Computed values

Task: estimate the HSE06 result for ZrNi2Si2 (space group I4/mmm).
Answer: near-Fermi-level density of states (DOS, window half-width ≈ 0.4 eV) 0.382 states/eV per atom

Q: What does r2SCAN+rVV10 give for Y4PdPtAl2 (space group Pmm2, no. 25) (1 + 1 superlattice)?
A: The near-Fermi-level density of states (DOS, window half-width ≈ 0.4 eV) is 0.848 states/eV per atom.

Q: What does SCAN give for Hf2NiCu3AlGa (space group P3m1, no. 156) (1 + 1 superlattice)?
A: The near-Fermi-level density of states (DOS, window half-width ≈ 0.4 eV) is 0.415 states/eV per atom.

Q: What does AM05 give for La4MgAgPb2 (space group P4/mmm, no. 123) (1 + 1 superlattice)?
A: The near-Fermi-level density of states (DOS, window half-width ≈ 0.4 eV) is 0.862 states/eV per atom.